Computed values

Os (P63/mmc, no. 194), fluorine hopping between interstitial positions, fastest diffusion direction [001], 1 bar F2, dilute limit assumed, compound formation neglected by r²SCAN + harmonic transition-state theory (remark: not checked against measurements; reaching this path from the most stable site may cost more) -> base-10 logarithm of the permeability in atoms per meter per second at 100 °C -64.0, base-10 logarithm of the permeability in atoms per meter per second at 400 °C -27.4, base-10 logarithm of the permeability in atoms per meter per second at 800 °C -10.3
Ti(OH)3-OTi(OH)3 cluster model of TiO2 at the third transition state of titanium–oxygen bond scission by HF2⁻ in water, 2 further explicit waters, etchant at 1 mol/L, a path on which the metal first binds the new group; at this point: Ti-O breaks by B3LYP-D4/C-PCM -> Ti-O bond distance (bond to the leaving group) 2.832 angstrom, imag. freq. (abs. value) 88 cm⁻¹
cubic ZnS, hydrogen interstitial defect (H_i), charge -1, C2v symmetry, local vibrational mode: the 2nd highest of 3 by PBEsol at r²SCAN's lattice -> harmonic vibrational frequency (64-site supercell, single k-point) 1022 cm⁻¹
single Ag atom adsorbed at an A-type, square-microfaceted step of Zr(0001) by transition-state theory on RPBE with PBEsol's prefactor (remark: the same calculation in r2SCAN+rVV10 missed its lab check on barriers; the slab's magnetism may be an artefact; only a scale, as the barrier is under 3 kT) -> single-path rate of terrace migration by hopping at 100 °C 9.6e+10 s⁻¹, single-path rate of terrace migration by hopping at 250 °C 2.1e+11 s⁻¹, single-path rate of terrace migration by hopping at 400 °C 3.1e+11 s⁻¹
Si(100)-(2×1), with one H on each dimer atom, C atom (in C7H9Mn; bonded to 3 H and C) of the adsorbed product of the step Si-H* + Mn(EtCp)2 → Si-Mn(EtCp)* + EtCpH, coverage 0.85 per nm² by r²SCAN on r²SCAN+rVV10 geometries (remark: the product may have lower forms) -> C Bader charge (ground state) 0.02 e, Bader charge on core-ionised C, counting the hole's positive charge -1.12 e, Bader electron gain ΔN of the adsorbate in response to core ionization (overestimates the transferred charge) 0.14
the reaction Ru(CH2CHCHCH2)(PhEt)* + O* → Ru(CH2CHCHCH)(PhEt)* + OH* on Ru(0001), PhEt: ethylbenzene by rev-vdW-DF2 (remark: this method puts whole depositions too far uphill; a bond is so stretched that an adsorbate may be little more than its pieces) -> ΔE_rxn (species adsorbed separately) 0.01 eV
a-InGaZnO (In:Ga:Zn = 2:1:3), Zn atom (bonded to 5 O; to 4 O without the defect; 3.46 Å from the defect) at interstitial H (charge +1; as a hydroxyl; nearest metals Zn at 2.3 Å, Zn at 2.5 Å, Zn at 2.5 Å, Zn at 2.6 Å and Ga at 2.8 Å) by r2SCAN meta-GGA (remark: such values missed their lab check; a learned potential made the glass; the sign means little, as η is near 1) -> C_Q (e²qQ/h) of ⁶⁷Zn -11.1 MHz, quadrupole asymmetry parameter η 0.91
pristine (110) surface of rutile TiO2, ordered monolayer of the alcohol C18H38O (R-OH → RO* + H*, R = octadecyl, H* on a surface anion), areal density 2.61 nm⁻², 1-molecule supercell by rev-vdW-DF2 (remark: this kind of calculation missed its lab check; sensitive to the slab's thickness; such tilts were far too large) -> tilt angle of the tails relative to the surface normal 63 degrees
wurtzite AlN, rhenium dopant on an aluminum site (ReAl), charge -1, spin 5/2, about C3v symmetry, nucleus: N with 4 Al at 1.89 to 1.90 Å, 3.26 Å from the atom with the most spin by HSE06 hybrid DFT -> net p-electron spin within the atom's projector augmented-wave sphere 0.011 electrons
bare β-Si3N4(10-10), N atom (bonded to 3 H, and to Si of the surface) of intact adsorbed NH3, coverage 0.76 per nm² by r²SCAN ΔSCF on r²SCAN+rVV10 geometries (remark: its lab check passed, but had no case like this) -> N 1s binding energy (referenced to the vacuum level of the adsorbate-free surface, calibrated to one measured line) 409.04 eV, EB(N 1s) − EB(substrate N 1s) 5.53 eV, initial-state contribution to the substrate-referenced nitrogen 1s binding-energy shift 3.82 eV, core-hole screening contribution to the N 1s BE shift relative to the substrate signal 1.71 eV
amorphous Ta2O5, reaction Ta-O + HCl → Ta-Cl + H-O of one molecule with one Ta-O bond, at one 1.89 Å bond picked for a low transition state, with the attacked Ta bonded to 5 O, and the leaving O to 2 Ta at an angle of 160° to the bond by rev-vdW-DF2 on r²SCAN+rVV10 geometries (remark: not checked against measurements; a learned potential made the glass; the search is unsure in glasses with a metal) -> energy of the molecular precursor state relative to the gas-phase molecule plus the empty glass 0.19 eV
Ruddlesden-Popper-type Sr5Ti4O13 with zirconium substituting for 1 of the titanium atoms in 2 formula units, relaxed to zero stress, space group C2, axes of the undistorted Ruddlesden-Popper cell, a ≤ b by DFT-LDA (remark: the same calculation in r2SCAN+rVV10 missed its lab check; functionals disagree on whether it's polar) -> soft-mode frequency along the a axis 40 cm⁻¹, b-axis soft-mode frequency 76 cm⁻¹, soft TO mode frequency for E ∥ c 231 cm⁻¹, relative contribution of the soft mode to the lattice dielectric constant along a 0.11, soft-mode fraction of the ionic dielectric constant along b 0.17, soft-mode fraction of the ionic dielectric tensor component ε_ion,cc 0.27